CH2ClI (space group Pna2_1, orthorhombic)
functional: r2SCAN+D3(BJ)
longest distance from Cl to its first shell of neighbours: 1.771 Å

Co3Sn2Sb (space group P4/mmm, tetragonal)
functional: HSE06
spin polarisation near the Fermi level: 10.82 %
largest spin moment on one atom: 1.521 μB